Calculated properties

Task: estimate the DFT (r2SCAN) result for La2Ag2O5 [No. 12] (under 8 GPa pressure).
Answer: density of states within about 0.2 eV of the Fermi level 0.261 states/eV per atom

Task: estimate the hybrid DFT (HSE06) result for AuAsTe4 [No. 12] (under 4.5 GPa pressure).
Answer: density of states within about 0.2 eV of the Fermi level 0.429 states/eV per atom

Q: What does WC give for V4InC2As [No. 187]?
A: The density of states within about 0.2 eV of the Fermi level is 0.650 states/eV per atom.

Task: estimate the optB88-vdW result for NbAu [No. 129].
Answer: density of states within about 0.2 eV of the Fermi level 0.850 states/eV per atom and mean Fermi velocity 4.810 10⁵ m/s

Task: estimate the DFT (PBEsol) result for ScAgGa [No. 187] (+0.75% uniaxial strain parallel to [1-100]).
Answer: density of states within about 0.2 eV of the Fermi level 0.726 states/eV per atom, mean Fermi velocity 4.324 10⁵ m/s, energy relative to the unstrained cell 0.541 meV/atom and uniaxial stress, positive in tension 1.186 GPa

Task: estimate the vdW-DF3-opt2 result for GaSi5 [No. 164].
Answer: density of states within about 0.2 eV of the Fermi level 0.472 states/eV per atom

Task: estimate the DFT (PBEsol) result for BaMgAlSn2 [No. 119] (shear strain of +0.75% between the [001] and [100] directions).
Answer: density of states within about 0.2 eV of the Fermi level 0.398 states/eV per atom, energy relative to the unstrained cell 0.085 meV/atom and shear stress 0.123 GPa

Q: What does DFT (PBEsol) give for FeGa2Te4 [No. 111] (-2.4% uniaxial strain parallel to [001]) (remark: not the ground state)?
A: The density of states within about 0.2 eV of the Fermi level is 0.462 states/eV per atom, the spin polarisation near the Fermi level is -60.64 %, the largest spin moment on one atom is 3.054 μB, the energy relative to the unstrained cell is 1.792 meV/atom and the uniaxial stress, positive in tension is -0.772 GPa.

Task: estimate the DFT (r2SCAN) result for Zr2TaC2 [No. 15] (in the Ti2TaC2 lattice).
Answer: density of states within about 0.2 eV of the Fermi level 0.384 states/eV per atom

Q: What does vdW-DF3-opt2 give for YTaGe [No. 129] (remark: doubtful: the average over energy may be far from the value at the Fermi level itself, and can even change the other way)?
A: The density of states within about 0.2 eV of the Fermi level is 0.988 states/eV per atom.

Q: What does hybrid DFT (HSE06) give for VPd2Pt [No. 123] (-2.4% isotropic strain within the (100) plane) (remark: doubtful: the cells may be in different spin or electronic states, so their differences needn't come from the stated change)?
A: The density of states within about 0.2 eV of the Fermi level is 0.415 states/eV per atom, the spin polarisation near the Fermi level is 13.57 %, the largest spin moment on one atom is 1.787 μB, the energy relative to the unstrained cell is 5.824 meV/atom and the mean in-plane stress, positive in tension is -5.889 GPa.

Q: What does HISS give for Y3RuAl3Sn2 [No. 189]?
A: The density of states within about 0.2 eV of the Fermi level is 0.173 states/eV per atom.

Q: What does HSE06+D3(BJ) give for Hf3S2SeTe3 [No. 146] (-2% isotropic strain within the (0001) plane)?
A: The density of states within about 0.2 eV of the Fermi level is 0.127 states/eV per atom, the energy relative to the unstrained cell is 7.852 meV/atom and the mean in-plane stress, positive in tension is -2.471 GPa.

Q: What does OFR2 give for HfBi2 [P4/nmm]?
A: The density of states within about 0.2 eV of the Fermi level is 0.390 states/eV per atom.

Q: What does r2SCAN+rVV10 give for ZnLaRu2Ge2 [No. 99] (in the MgLaRu2Ge2 lattice)?
A: The density of states within about 0.2 eV of the Fermi level is 0.369 states/eV per atom.

Task: estimate the hybrid DFT (HSE06) result for MoAs [P-6m2].
Answer: density of states within about 0.2 eV of the Fermi level 0.284 states/eV per atom and mean Fermi velocity 8.102 10⁵ m/s